Simulation summary

formula  system  functional  remark  quadrupole coupling constant C_Q of ¹¹⁵In [MHz]
a-InGaZnO4 cooled at a rate of 3 × 10¹² K/s  In atom (bonded to 5 O at 2.05 to 2.22 Å), pristine, quenched model 5  r2SCAN with semicore states  such values missed their lab check, which had only other elements; a learned potential made the glass  455